Computed values

compound; space group; case; theory; remark; ΔE_sub [eV]
BiZn₃Pd₁₂; P4/mmm; Cu-on-Zn substitution (site 2 of 2), substitution level 1/6; AM05; doubtful: it includes the strain energy of another functional's geometry; 1.1
Rb₂TeO₂F₄; I4/m; Cs-on-Rb substitution, substitution level 1/8; rev-vdW-DF2; doubtful: it includes the strain energy of another functional's geometry; 0.0
CaSr₂NAs; Imma; P-on-As substitution, substitution level 1/8; optPBE-vdW; doubtful: it includes the strain energy of another functional's geometry; 0.2
Ga₆ScLa; P4/mmm; Sn-on-Ga substitution (next to 8 Ga and 4 La), substitution level 1/24; r2SCAN+SOC; -; 0.1
KAuS3; C2/c; Sr substituting for K, 1 in 6; MACE-MPA-0 (machine-learned potential); doubtful: it relaxed to a cell whose proportions differ from the given one's by over 8%; -1.2
HfMoN2; P312; V substituting for Mo (site 3 of 3), 1 in 9; PET-MAD-S 1.6 (machine-learned potential); -; -0.8
Zr5NiSb3; P63/mcm; Ta substituting for Zr (8-fold site), 1 in 20; PET-OMAD-S (machine-learned potential); -; 1.4
BaPd2Al3; P6/mmm; Ag substituting for Pd, 1 in 12; r2SCAN+rVV10; -; 1.1
InSn3Te4; P4/mmm; Ga substituting for Sn (site 1 of 2), 1 in 12; PET-OMAD-S (machine-learned potential); -; 0.2
BiKO₂; C2/c; Si-on-Bi substitution, substitution level 1/8; PET-OMat-S (machine-learned potential); -; -3.4
CaZnIn; P31m; Ag substituting for Zn, 1 in 9; DFT-LDA; doubtful: it includes the strain energy of another functional's geometry; -0.1
Nb₃TiZr₂N₆; P3m1; B-on-N substitution (site 3 of 6), substitution level 1/24; r2SCAN meta-GGA; -; 2.7
InCoRhTi; I-4m2; Mn-on-Co substitution, substitution level 1/8; r2SCAN meta-GGA; doubtful: it includes the strain energy of another functional's geometry; 0.7
Ru₂B₃; P6₃/mmc; Hf-on-Ru substitution, substitution level 1/16; r2SCAN meta-GGA; -; 1.0
Ag₅Pd₇; Pmm2; Pt-on-Pd substitution (site 1 of 5), substitution level 1/21; DFT (PBEsol); -; 0.1
Hf2PdCu2; P4/mbm; Ni substituting for Pd, 1 in 6; DFT (PBEsol); -; 1.0